Compound	Symmetry	System	Functional	Remark	Result
FeMnNi₂P₂	Pmn2₁, no. 31	[100] axis strained uniaxially by +2%	DFT-PBE	-	N(E) within ~0.4 eV of EF 0.704 states/eV per atom; spin polarization around the Fermi energy -45.38 %; largest atomic spin magnetic moment 2.115 Bohr magnetons; ΔE vs. the undeformed cell 2.519 meV/atom; stress along the uniaxial loading direction (positive for tension) 3.600 GPa
GeSi2C2Sn	P3m1	+2.25% biaxial strain in the (0001) plane, other dimensions held	DFT-PBEsol	-	N(E) within ~0.4 eV of EF 0.102 states/eV per atom; ΔE vs. the undeformed cell 13.38 meV/atom; mean in-plane stress σ∥ (positive = tensile) 5.965 GPa
CInScTa	P3̄m1, no. 164	P3m1 ordered phase, 0% dissimilar pairs	LAK	-	N(E) within ~0.4 eV of EF 0.353 states/eV per atom
HfN₆NbZr₄	Cm, no. 8	under biaxial strain of +3% in the (001) plane	BLYP	-	N(E) within ~0.4 eV of EF 0.400 states/eV per atom; ΔE vs. the undeformed cell 31.35 meV/atom; mean in-plane stress σ∥ (positive = tensile) 12.80 GPa
B₇N₈Sb	Amm2, no. 38	lattice parameters set to AlB₇N₈ values	GFN1-xTB (tight binding)	doubtful: it relaxed to a cell whose proportions differ from the given one's by over 8%	N(E) within ~0.4 eV of EF 0.259 states/eV per atom
TaNbC	P3m1	P3m1 order with 33% unlike pairs	DFT-PBEsol	-	N(E) within ~0.4 eV of EF 0.380 states/eV per atom
Co₂Si₂TiV	Pmn2₁, no. 31	under biaxial strain of +1.5% in the (001) plane	DFT-PBE	-	N(E) within ~0.4 eV of EF 0.824 states/eV per atom; ΔE vs. the undeformed cell 5.799 meV/atom; mean in-plane stress σ∥ (positive = tensile) 4.798 GPa
CoRu	R3̄m, no. 166	-	DFT-PBEsol	-	N(E) within ~0.4 eV of EF 1.377 states/eV per atom; largest atomic spin magnetic moment 1.025 Bohr magnetons